DFT results

Task: estimate the PBEsol+DMFT result for Mn substituting for Cd (site 3 of 3) in Mg2Cd3S4Se (R3m) (8.33% Mn).
Answer: highest long-lived on-site d-electron moment in the paramagnetic (PM) phase 4.806 μB and largest instantaneous d-electron local moment 4.826 μB

Task: estimate the PBEsol+DMFT result for Ni_Ag (site 2 of 2) in GaAg2BO4 (I-4) (25% Ni doping).
Answer: highest long-lived on-site d-electron moment in the paramagnetic (PM) phase 0.981 μB and largest instantaneous d-electron local moment 1.024 μB

Task: estimate the PBEsol+DMFT result for B20 nickel monosilicide.
Answer: highest long-lived on-site d-electron moment in the paramagnetic (PM) phase 0.026 μB and largest instantaneous d-electron local moment 0.963 μB

Q: What does PBEsol+DMFT give for a (11-20)-oriented surface of V2CS (R-3m) (6.1 Å thick)?
A: The highest long-lived on-site d-electron moment in the paramagnetic (PM) phase is 0.662 μB, the largest instantaneous d-electron local moment is 1.937 μB and the QP mass enhancement is 1.545.

Task: estimate the PBEsol+DMFT result for As_Se (next to 1 Mn and 2 P) in MnPSe4 (C2/m) (1 of 24 replaced).
Answer: highest long-lived on-site d-electron moment in the paramagnetic (PM) phase 2.919 μB and largest instantaneous d-electron local moment 3.209 μB

Task: estimate the PBEsol+DMFT result for V_Fe⁰ in Ga2CuIr2FeHf2 (P-4m2) (32-atom supercell).
Answer: highest long-lived on-site d-electron moment in the paramagnetic (PM) phase 0.783 μB and largest instantaneous d-electron local moment 1.856 μB

Task: estimate the PBEsol+DMFT result for Zn substituting for Co in Co2B (I4/mcm) (1 in 16).
Answer: highest long-lived on-site d-electron moment in the paramagnetic (PM) phase 0.468 μB and largest instantaneous d-electron local moment 1.496 μB

Task: estimate the PBEsol+DMFT result for Zn_Cu (next to 3 Au, 5 In and 6 Ni) in In4Cu2AuNi5 (P3m1) (1 of 6 replaced).
Answer: highest long-lived on-site d-electron moment in the paramagnetic (PM) phase 0.145 μB and largest instantaneous d-electron local moment 0.969 μB

Task: estimate the PBEsol+DMFT result for a thin (100)-oriented layer of Ni4Pt2Co (thickness: approx. 8 Å, indexing: ordered cell, substitution: Pd for outermost Pt).
Answer: highest long-lived on-site d-electron moment in the paramagnetic (PM) phase 1.706 μB, largest instantaneous d-electron local moment 1.930 μB and QP mass enhancement 3.959

Q: What does PBEsol+DMFT give for YMnNi4 (F-43m)?
A: The highest long-lived on-site d-electron moment in the paramagnetic (PM) phase is 3.859 μB and the largest instantaneous d-electron local moment is 3.954 μB.

Task: estimate the PBEsol+DMFT result for Li_Mg in MnMg2O3 (C2/m) (1 of 8 replaced).
Answer: highest long-lived on-site d-electron moment in the paramagnetic (PM) phase 4.832 μB and largest instantaneous d-electron local moment 4.848 μB

Task: estimate the PBEsol+DMFT result for CoMn2V3 (P4/mmm).
Answer: highest long-lived on-site d-electron moment in the paramagnetic (PM) phase 0.817 μB and largest instantaneous d-electron local moment 1.935 μB

Q: What does PBEsol+DMFT give for VInMg2O6 (R3)?
A: The highest long-lived on-site d-electron moment in the paramagnetic (PM) phase is 0.036 μB and the largest instantaneous d-electron local moment is 1.443 μB.

Q: What does PBEsol+DMFT give for a vanadium-for-lanthanum substitution in rhombohedral lanthanum aluminum oxide (1 of 8 replaced)?
A: The highest long-lived on-site d-electron moment in the paramagnetic (PM) phase is 1.983 μB and the largest instantaneous d-electron local moment is 2.177 μB.

Task: estimate the PBEsol+DMFT result for Zn_Cu in CuSbF6 (cuprous hexafluoroantimonate) (P-31c) (1 of 6 replaced).
Answer: highest long-lived on-site d-electron moment in the paramagnetic (PM) phase 0.002 μB and largest instantaneous d-electron local moment 0.163 μB

Task: estimate the PBEsol+DMFT result for Hf_Pt (site 2 of 2) in Pt3VTe8 (P-3m1) (1 of 9 replaced).
Answer: highest long-lived on-site d-electron moment in the paramagnetic (PM) phase 2.394 μB and largest instantaneous d-electron local moment 2.758 μB